MgPdCu [Pnma] by r2SCAN → theoretical E_gap 0.00 eV
Fe8O9(OH)6 [Pm] by the RPA on the spins' coupling (on r²SCAN+U's orbitals) → FM stabilisation energy in the random-phase approximation (RPA) -172 meV per magnetic atom
VCo4H5 [I4/m] by PBEsol → calculated density 7.83 g/cm^3, E_hull (compound itself excluded from the hull) -14 meV per atom, total density of states (TDOS) at EF 0.67 per eV per atom
BF3 [P6_3/m] by GW (G0W0 from r²SCAN) → theoretical E_gap 14.31 eV
Na2S5 [Pnma], (010) surface by r2SCAN → surface energy 0.07 J m-2
Ca2Au2O3 [Pmm2] by r2SCAN → mean atomic volume 14.9 A^3/atom
Bi2WO7 [Pca2_1] by r²SCAN+rVV10 → largest atom-resolved magnetic moment 0.58 Bohr magnetons, magnetization 0.00 T, lowest energy among non-FM spin configurations, referenced to FM -7 meV per magnetic atom
Ru3Bi5 [P2_1/m] by r²SCAN+rVV10 → E_form 0.05 eV per atom